First-principles data

| formula | system | method | remark | result |
|---|---|---|---|---|
| α-cristobalite SiO2(101) with mixed OSiMe3/OH termination (2.4 and 2.4 nm⁻², respectively) | etch step (*O)Si(CH3)3 + HCl(g) → (*O)SiCl(CH3)2 + CH4(g) (HCl replacing CH3), 1.63 nm² surface cell | HSE06-D3(BJ)//r2SCAN+rVV10 | r2SCAN+rVV10 missed its lab check on barriers | activation barrier (from the adsorbed state) 1.82 eV; transition-state energy (relative to the separated reactants) 1.34 eV; reverse barrier (from the adsorbed products) 2.74 eV; overall barrier (largest rise from any state to a later one, desorption included) 1.82 eV |
| (111) surface of silicon with every outermost atom terminated by a single hydrogen atom | etch step (*Si)3Si(NH2) + HF(g) → (*Si)2SiF(NH2) + *SiH (HF breaking the Si-Si back bond), 1.15 nm² surface cell | RPBE//r2SCAN+rVV10 | r2SCAN+rVV10 missed its lab check on barriers | activation barrier (from the adsorbed state) 2.13 eV; transition-state energy (relative to the separated reactants) 1.82 eV; reverse barrier 1.69 eV |
| otherwise H-covered Si(001)-2×1, with its top layer of Ge | reaction GeH2* → Ge* + H2(g) (elimination from an adsorbed fragment; the group's H leaves with one of its own H atoms) bridging neighbouring atoms of two dimers in one row (Ge and Ge), 2.36 nm² cell | RPBE//r2SCAN+rVV10 | not checked against measurements; a lower path may exist | activation barrier 1.50 eV; reverse barrier (from the adsorbed products) 1.24 eV |
| β-Si3N4(0001) with surface group densities of 6.0 nm⁻² (OH) and 6.0 nm⁻² (NH) | reaction N-H* + Hf(OiPr)4 → N-Hf(OiPr)3* + iPrOH (Hf(OiPr)4 = tetraisopropoxohafnium), 1.50 nm² supercell | ωB97M-V//r2SCAN+rVV10 | r2SCAN+rVV10 missed its lab check on barriers; a lower path may exist; the slab has a lower form | activation barrier (from the adsorbed state) 1.21 eV; transition-state energy (relative to the separated reactants) -0.60 eV |